First-principles data

With r²SCAN+U, we obtain for O₈SrV₄ [C2/m] a volume of 14 Å³/atom.